Calculated properties

transition-state theory on r2SCAN+rVV10 run on adsorbed Ga monomer on clean NiSi(010) (Miller indices referred to the Pnma cell with shortest edge b) (remark: this method missed its lab check on barriers; probably depends on the cell's size; the thin slab distorts; the surface is metastable, as it has a lower form) finished: Γ_hop per path in the second easiest direction at 25 °C = 1.6e-05 s⁻¹, Γ_hop per path in the second easiest direction at 100 °C = 0.055 s⁻¹, Γ_hop per path in the second easiest direction at 250 °C = 590 s⁻¹, Γ_hop per path in the second easiest direction at 400 °C = 100000 s⁻¹
transition-state theory on r2SCAN+rVV10 with PBEsol's prefactor run on single C atom adsorbed on Mo(100) (remark: this method missed its lab check on barriers; probably depends on the cell's size; the slab's magnetism may be an artefact) finished: Γ_hop per path in the second easiest direction at 25 °C = 8.9e-18 s⁻¹, Γ_hop per path in the second easiest direction at 100 °C = 1e-11 s⁻¹, Γ_hop per path in the second easiest direction at 250 °C = 8.1e-05 s⁻¹, Γ_hop per path in the second easiest direction at 400 °C = 0.55 s⁻¹